When the aqueous oxidation of the Ge-H bond of Ge(GeH3)3-H (a cluster model of germanium) by HO2⁻ (3 further explicit waters, etchant at 1 mol/L, one-step oxidation) is calculated with ωB97M-V/SMD//B3LYP-D4 (remark: this method missed its lab check; probably too high, as this functional overestimates saddles with a long O-O bond; ωB97M-V's barriers for Ge and SiGe are far above those from measured etch rates), the effective activation Gibbs energy at 25 °C (maximum rise above the lowest preceding minimum, reactants included) is 127.7 kJ mol⁻¹, the log10 of the Eyring rate constant per bond (s⁻¹) at 25 °C and 1 M etchant is -9.6 and the log10 of the dilute-limit bimolecular TST rate constant per bond in M⁻¹ s⁻¹ at 25 °C is -9.6. When randomly placed Al atoms on Li sites in Al3Li (Pm-3m) (5.8 per 100 lattice sites, or 23% of the Li sites) is calculated with r²SCAN on PBEsol geometries, the rough proportion of the projected density of states (PDOS) at the Fermi energy due to lithium is 10 % and the rough proportion of the projected density of states (PDOS) at the Fermi energy due to aluminum is 90 %. When rutile ruthenium oxide is calculated with RPBE (remark: open d shells are described poorly without a U), the change in equilibrium volume relative to rev-vdW-DF2 is 3.5 %. We ran r²SCAN+rVV10 on a freestanding (101)-oriented tetragonal ZrO2 (P42/nmc) thin film with a thickness of 5 cation layers (indexed on a 3.6 × 3.6 × 5.2 Å cell, with 1 × (O replaced by 2 F) on each face per 45 Å² cell) (remark: not checked against measurements; the k-mesh can miss a band edge) and found that its average bulk-based EA of the two surfaces is 3.78 eV. When TaF5 on the Si(100)-(2×1):H surface, one H on every dimer atom (coverage 0.85 per nm², intact) is calculated with rev-vdW-DF2//r²SCAN+rVV10 (remark: not checked against measurements; counts from the monomer, though the vapour can be largely dimers), the Ead (negative values indicate attraction to the surface) is -0.47 eV. When the reaction SiH2(g) → SiH2* (addition to dangling bonds; the Si atom bridges the two sites) at two bonded surface atoms (bare Si and bare C) on otherwise H-covered 4H-SiC(11-20) (1.07 nm² cell) is calculated with rev-vdW-DF2//r²SCAN+rVV10 (remark: not checked against measurements; a structure isn't fully relaxed), the reaction energy from separated reactants to product is -3.19 eV. We ran optB88-vdW//rev-vdW-DF2 on (CH3)2NNH2* dissociation into N(CH3)2* and NH2* on Cu(111) (remark: the same calculation in rev-vdW-DF2 missed its lab check) and found that its activation energy from the adsorbed reactant is 0.81 eV and its TS energy vs. gas-phase reactant is -0.14 eV. When isolated Ru atom on a suspended pristine GaSe monolayer (where it lands, in a periodic sheet of 64 atoms) is calculated with r²SCAN+rVV10, the E_HOMO − E_vac (atom side) is -4.36 eV and the lowest unoccupied molecular orbital (LUMO) energy with respect to the vacuum on the atom's side of the sheet is -3.58 eV. When the intermediate in the aqueous cleavage of the Si-O bond of Si(OSiH3)3-OH (a cluster model of SiO2) by H2PO4⁻ (3 further explicit waters, etchant at 1 mol/L, associative path; at this point: adduct) is calculated with B3LYP-D4/C-PCM, the Si-O bond distance (bond to the leaving group) is 1.700 Å. We ran one-shot HSE06 on r²SCAN+rVV10 orbitals and geometries on a freestanding HfO2 membrane with (101) faces and 8 cation layers, derived from the polar oIII polymorph (Pca2_1) (polar axis c, in-plane lattice relaxed, with areas as cut, with 1 × (OH⁻ added on the positive face and H⁺ added on the negative face) per 36 Å² cell) (remark: not checked against measurements; rough, as the bare film leaves this phase) and found that its energy of reaction of the pristine film with H2O, per charge pair formed on its faces (negative if exothermic) is 0.397 eV. We ran HSE06 hybrid DFT on a Si atom (bonded to 1 O at 1.64 Å and 3 N at 1.71 to 1.77 Å; 2.4 Å into the amorphous Si3N4 from the interface) in a stack of SiO2 on Si3N4 (remark: one small model of the interface) and found that its ground-state intrinsic atomic orbital (IAO) charge on the silicon atom is 1.57 e. When YPd (Cmcm) (r2SCAN structure, axes a < c < b) is calculated with PBEsol + Boltzmann transport with a constant mean free path (remark: the same calculation in r2SCAN missed its lab check; the mean Hall coefficient's sign depends on the scattering that is assumed; so anisotropic that a polycrystal's value can lie far from the mean), the ordinary RH at 295 K (H ∥ a, low-field limit, negative if electron-like) is -0.216 ×10⁻¹⁰ m³/C, the ordinary RH (B ∥ b, B → 0, 295 K) is 0.448 ×10⁻¹⁰ m³/C, the ordinary weak-field Hall coefficient at 295 K with the field along the c axis (negative for electron-like carriers) is 0.352 ×10⁻¹⁰ m³/C and the low-field ordinary Hall constant at 295 K, averaged over field directions (positive if hole-like) is 0.195 ×10⁻¹⁰ m³/C. We ran r²SCAN+rVV10//rev-vdW-DF2 on SiCl3I* on Si-terminated t-MoSi2(112) (remark: the same calculation in rev-vdW-DF2 missed its lab check) and found that its adsorption energy, with more negative values meaning stronger binding is -0.53 eV and its formation energy w.r.t. HCl(g) + SiH4(g) + HI(g) + H2(g) is -3.68 eV. When the gas-phase reaction InH2(nPr) → InH + C3H8 is calculated with PBE0-D3(BJ) (remark: not checked against measurements), the ΔH_298K for the reaction is -23.8 kJ mol⁻¹ and the entropy of reaction, ΔS_rxn (T = 298 K, P = 1 bar) is 119 J/(mol K). We ran HSE06 hybrid DFT on the Ga vacancy in zinc-blende gallium monoarsenide (charge -1, spin 1, about C3v symmetry, nucleus: As with 3 Ga at 2.43 Å, 3.63 Å from the atom with the most spin) (remark: probably depends on the cell's size; rough, as it's sensitive to the k-mesh) and found that its quadrupole coupling constant e²qQ/h of ⁷⁵As is -49.9 MHz and its EFG asymmetry parameter η is 0.00. When the dissociation of adsorbed SiClF3 into adsorbed SiClF2 and F on the Ni/Si-terminated NiSi(111) surface is calculated with harmonic transition-state theory on r²SCAN+rVV10//rev-vdW-DF2 (remark: the same calculation in rev-vdW-DF2 missed its lab check on barriers; the saddle is mainly another motion than the bond's breaking), the log10(kf/s⁻¹) at 200 °C is 3.9, the log10(kf/s⁻¹) at 300 °C is 5.3, the log10(kf/s⁻¹) at 400 °C is 6.3, the log10(k_rev/s⁻¹) at 300 °C, per site at unit coverages is -5.3 and the log10 of the reactive sticking coefficient at 300 °C is -7.9. We ran HISS on a Si dangling bond (backed by three Si) near the interface of Al2O3 on Si(001) (0.9 Å into the Si from interface 1, the upper (001) face of Si against Al2O3, total charge +1, reaction: Si-H + H on an anion → bare Si + H2) (remark: one path at one site in one model; the same calculation in HSE06 missed its lab check) and found that its ΔEIS relative to a lone neutral dangling bond, H2 gas and a hole at Ev of Si is -2.06 eV. We ran DFT-LDA on wurtzite GaN with 8.33% La on the cation sublattice ((0001) film at +3% biaxial strain, one quasi-random Ga44La4N48 cell) (remark: not checked against measurements) and found that its thickness coupling coefficient kt² is 5.0 %. When the gas-phase reaction Ir(allyl)(CO)2 + NH3 → Ir(NH2)(CO)2 + propene is calculated with transition-state theory on r²SCAN-D4//PBE0-D3(BJ) (remark: not checked against measurements; the saddle lies below the separated products; the barrier from the reactants' complex may be much higher), the base-10 logarithm of the per-molecule reaction rate in s⁻¹ at 200 °C and p(co-reactant) = 100 Pa is -2.0, the base-10 logarithm of the per-molecule reaction rate in s⁻¹ at 300 °C and p(co-reactant) = 100 Pa is -1.2 and the base-10 logarithm of the per-molecule reaction rate in s⁻¹ at 400 °C and p(co-reactant) = 100 Pa is -0.6. When the reaction Si-O + HCl → Si-Cl + H-O of one molecule with one Si-O bond in porous low-k organosilicate glass (SiCOH) with two methyl groups per three Si atoms (simulated as Si27C18O45H54) (at one 1.62 Å bond picked as typical, with the attacked Si bonded to 3 O and 1 C, and the leaving O to 2 Si at an angle of 150° to the bond) is calculated with PBE0-D3(BJ) on r²SCAN+rVV10 geometries (remark: the same calculation in r2SCAN+rVV10 missed its lab check on reaction energies; the glass is a bond-switching model), the overall reaction energy from the free gas molecule and guest-free glass to the product (negative if downhill) is 0.39 eV. When the band of the Si-O stretch of OH bonded to Si (mixed with the motion of the slab's own bonds; the lower in wavenumber of 2 such; one mode per cell) at the reacting site before the step O-H* + SiPh(OMe)3 → O-SiPh(OMe)2* + MeOH on amorphous SiO2 with 4.1 OH per nm² (1.5 nm² cell) is calculated with rev-vdW-DF2 (remark: such values missed their lab check in r2SCAN+rVV10; one small patch, and a learned potential made the glass; less sure, as it couples to atoms that were held), the ω_harm is 897 cm^-1. We ran r²SCAN+rVV10 on CO on an unsupported h-BN monolayer (coverage 0.74 per nm², intact) and found that its Bader charge on the adsorbate (net, positive for electron loss) is -0.01 e and its vacuum level shift ΔE_vac due to adsorption is 0.01 eV. When Mn-doped polar orthorhombic ZrO2 (Pca2₁) with Mn on 6.25% of cation sites and charge-compensating vacancies on 3.12% of O sites (stress-free, one quasi-random Zr30Mn2O62 cell, uniform polarization reversal with the polar and spacer layers swapping roles) is calculated with r2SCAN meta-GGA (remark: not checked against measurements), the polarisation switching barrier is 46.8 meV per formula unit, the total energy change on polarization reversal with the dopant configuration frozen is 38.8 meV per formula unit and the Ps along c (ΔP/2) is 45.2 μC/cm2. We ran r²SCAN+rVV10 on Ca and Hf co-doped wurtzite AlN (8.33% and 8.33% of cation sites, respectively) ((0001) film at -3% biaxial strain, one quasi-random Al40Ca4Hf4N48 cell, single domain) (remark: not checked against measurements) and found that its C11 is 368 GPa, its C12 is 171 GPa, its C13 is 124 GPa, its C33 is 364 GPa and its C44 is 83 GPa. When cobalt-doped o-HfO2 (Pbcn), dopant content 9.38% of cation sites, compensating oxygen-vacancy content 4.69% of oxygen sites (stress-free, one quasi-random Hf29Co3O61 cell) is calculated with r²SCAN+rVV10, the mean net Bader charge of Co is 1.36 e, the mean net Bader charge of Hf is 2.72 e and the mean net Bader charge of O is -1.36 e. When the reaction TiCpCl3* + SiCl3* → TiCpCl2* + SiCl4* on Si-terminated TiSi(210) (axes b < c < a) is calculated with RPBE//rev-vdW-DF2, the barrier height from the separately adsorbed reactants is 1.04 eV. We ran RPBE on r²SCAN geometries on Sn on Ni's site in NiAl (Pm-3m) (rich limits set by the pure elements or spontaneous vacancies, ignoring other compounds) (remark: not checked against measurements) and found that its E_sol(Sn), Ni-rich, μ_Sn = E_bulk(Sn) is 3.39 eV and its E_sol(Sn), Al-rich, μ_Sn = E_bulk(Sn) is 2.35 eV. When Si substituting for Co at the coincidence interface of B20 CoSi(001) with bcc Ta(110) (substituting for Co 1.1 Å from the interface plane, one antisite atom per 1.15 nm², matched at 6:15 surface cells, rotated by 1°, Ta strained by 2.7% and -3.2%) is calculated with r2SCAN meta-GGA (remark: not checked against measurements; an idealized interface, with no sites tried inside the Ta; the host has moments that may be an artifact; the interface was relaxed in a higher electronic state), the solute segregation energy, referenced to a substitutional site in bulk CoSi (negative values favour segregation) is -2.32 eV. We ran CCSD(T)//ωB97X-D3(BJ) on gaseous Hf(OEt) (name: ethoxohafnium) (remark: not checked against measurements) and found that its vertical ionization potential is 6.22 eV. We ran harmonic transition-state theory on optB88-vdW//rev-vdW-DF2 on the surface reaction CHCHC(CHC)CHCH_ads → CHCHC(CHC)CHC_ads + H_ads on single-crystal Ni(111) (remark: the same calculation in rev-vdW-DF2 missed its lab check on barriers) and found that its log10(kf/s⁻¹) at 200 °C is 7.6, its log10(kf/s⁻¹) at 300 °C is 8.6, its log10(kf/s⁻¹) at 400 °C is 9.3 and its log10(k_rev/s⁻¹) at 300 °C, per site at unit coverages is 7.9. We ran DFT-LDA on tin-doped wurtzite ZnO (4.17% of the cation sites) with 4.17% compensating cation vacancies (stress-free, one quasi-random Zn44Sn2O48 cell, single domain) (remark: not checked against measurements; the gap is narrow, which makes responses unsure) and found that its C11 is 192 GPa, its C12 is 120 GPa, its C13 is 101 GPa, its C33 is 178 GPa and its C44 is 37 GPa. We ran r²SCAN+rVV10 on a free-standing (011) film of 4 cation layers cut from polar orthorhombic (Pca21) Hf0.5Zr0.5O2 (polar axis c, Hf and Zr in alternate planes, bare) (remark: not checked against measurements; it may have no barrier to the lower form; only metastable) and found that its average M–O_2c bond length on the negative polar face is 2.01 Å, its average Bader charge of O bonded to 2 cations at the negative polar face is -1.24 e, its average M–O_3c bond length on the negative polar face is 2.12 Å and its average Bader charge of O bonded to 3 cations at the negative polar face is -1.32 e.